Al(CH3)Cl* → AlCl* + CH3* on Ru(0001)
functional: optB88-vdW//rev-vdW-DF2
remark: the same calculation in rev-vdW-DF2 missed its lab check; no saddle was found on the path
proposed-path barrier height above the adsorbed initial state: 0.26 eV

the reaction MoOCl4* → MoOCl3* + Cl* on Mo(110) precovered with 5.3 NH per nm², 1.12 nm² cell
functional: r2SCAN+rVV10//rev-vdW-DF2
remark: the same calculation in rev-vdW-DF2 missed its lab check on clean surfaces' barriers; the layer rearranges into a higher form than its reference, and a lower one may exist; a pose with a barely broken bond is lower; an adsorbed state may be short-lived; it may split as it lands; no saddle, as the path falls straight to the products; the top lies below the separated reactants or products
proposed-path barrier height above the adsorbed initial state: -0.01 eV